SevenNet-l3i5 (machine-learned potential) run on Cs2YAgF6 (110) (Fm-3m, #225), 10.0 Å film finished: specific surface energy = 0.24 J m⁻²
PBEsol run on TaMoCN (11-20) (P-6m2, #187), 4.4 Å film finished: specific surface energy = 3.06 J m⁻²
r2SCAN run on ordered PtCd0.5Zn0.5, (110)-oriented film, about 8 Å thick, with In for the outermost Cd finished: E_vac − E_F = 4.60 eV
LDA run on Ta3CN2 (Cm, #8) finished: electronic density of states near the Fermi level (within about 0.4 eV) = 0.402 states/eV per atom
PBEsol run on ordered MoSSe0.5Te0.5, molybdenum-site iron (next to 3 S, 2 Se and 1 Te) in a sheet, 12.5% Fe finished: calculated largest eigenvalue gap in the neighborhood of the Fermi level = 0.375 eV, calculated E_gap (HOMO-LUMO) = 0.179 eV
LDA run on W2S3Se (Cm), sheet, 2 layers finished: calculated energy band gap = 1.25 eV
PBE run on FeGaF5 (C2/m, #12) finished: total magnetic moment per atom = 0.57 Bohr magnetons per atom
PBEsol run on rutile TiO2 (P42/mnm, #136), oxygen-site hydrogen, 1 in 16 (remark: doubtful) finished: total spin magnetic moment of the cell = 0.281 Bohr magnetons, largest local magnetic moment (spin contribution) = 0.035 Bohr magnetons